MS2 run on GeSb2Se4, sheet (remark: doubtful) finished: electron affinity (EA) = 4.72 eV
DFT-PBEsol run on germanium monophosphide, two-dimensional structure, biaxially strained in plane by +2.4% finished: electron affinity (EA) = 4.21 eV
DFT-r2SCAN run on ordered W₀.₅Mo₀.₅Te₂, two-dimensional structure, biaxially strained in plane by +0.5% finished: electron affinity (EA) = 3.72 eV
optB88-vdW run on GeSb₂SeTe₃, two-dimensional structure, biaxially strained in plane by +2% (remark: doubtful) finished: electron affinity (EA) = 4.52 eV
optB88-vdW run on tungsten(IV) oxide, two-dimensional structure finished: electron affinity (EA) = 5.42 eV
DFT-r2SCAN run on GeSSe, sheet (remark: doubtful) finished: electron affinity (EA) = 5.93 eV
DFT-PBEsol run on W₂Mo₂S₇Se, two-dimensional structure (remark: doubtful) finished: electron affinity (EA) = 4.01 eV
DFT-r2SCAN run on ordered Mg₀.₅Cd₀.₅I₂, two-dimensional structure finished: electron affinity (EA) = 3.87 eV
PW91 run on Zr₂SnPtS₈, two-dimensional structure, fixed Zr₂SnPtSe₈ cell finished: electron affinity (EA) = 5.53 eV
PW91 run on ScTeCl, sheet, +2% uniaxial strain along a shortest lattice vector, other dimensions held finished: electron affinity (EA) = 4.94 eV
DFT (LDA) run on gallium(II) telluride, two-dimensional structure, biaxially strained in plane by +0.75% finished: electron affinity (EA) = 4.01 eV
HSE06@PBE run on TaNbSe₂S₂I₄, two-dimensional structure, +3% in-plane uniaxial strain perpendicular to the shortest lattice vector, other dimensions fixed finished: electron affinity (EA) = 3.23 eV
revPBE run on elemental phosphorus, two-dimensional structure finished: electron affinity (EA) = 4.02 eV
vdW-DF-cx run on WMoS₂Te₂, two-dimensional structure (remark: doubtful) finished: electron affinity (EA) = 3.28 eV
DFT-HSE06 run on SnSSe, two-dimensional structure, biaxially strained in plane by +1.2% (remark: doubtful) finished: electron affinity (EA) = 4.88 eV
DFT-PBE run on Sn3PbS2Se2, sheet, +1.5% biaxial strain in its plane (remark: doubtful) finished: electron affinity (EA) = 3.34 eV
DFT-PBE run on platinum ditelluride, two-dimensional structure finished: electron affinity (EA) = 4.05 eV
DFT-HSE06 run on ScGeBiSe₄, two-dimensional structure (remark: doubtful) finished: electron affinity (EA) = 5.13 eV
DFT-PBE run on GaS, sheet (remark: doubtful) finished: electron affinity (EA) = 3.94 eV
RPBE run on bismuthyl iodide, two-dimensional structure, uniaxial strain εxx = +1%, x ∥ shortest lattice vector finished: electron affinity (EA) = 4.43 eV
DFT-PBE run on Bi₄O₃Se₃, two-dimensional structure finished: electron affinity (EA) = 5.06 eV
DFT-PBE run on AuAlSe₂, two-dimensional structure, biaxially strained in plane by +1.5% (remark: doubtful) finished: electron affinity (EA) = 4.66 eV
AM05 run on lead monoxide, two-dimensional structure, biaxially strained in plane by +1% finished: electron affinity (EA) = 1.72 eV
DFT (LDA) run on W2Se3Te, sheet (remark: doubtful) finished: electron affinity (EA) = 4.06 eV
DFT-PBE run on tungsten disulphide, two-dimensional structure, biaxially strained in plane by -1% finished: electron affinity (EA) = 3.73 eV
r²SCAN+rVV10 run on GeSc₂Se₂Te₂, two-dimensional structure (remark: doubtful) finished: electron affinity (EA) = 5.93 eV
DFT-PBE run on PbSe, sheet (remark: doubtful) finished: electron affinity (EA) = 4.50 eV
SCAN run on bismuth(III) telluride, two-dimensional structure, biaxially strained in plane by -1% finished: electron affinity (EA) = 4.32 eV
vdW-DF run on Mg₂SnSe₆S, two-dimensional structure (remark: doubtful) finished: electron affinity (EA) = 4.59 eV
DFT-PBEsol run on MoSSe, two-dimensional structure finished: electron affinity (EA) = 3.99 eV
revPBE run on ordered GaSe₀.₅S₀.₅, two-dimensional structure, biaxially strained in plane by +2% (remark: doubtful) finished: electron affinity (EA) = 4.21 eV
AM05 run on GaSbS₃, two-dimensional structure finished: electron affinity (EA) = 4.61 eV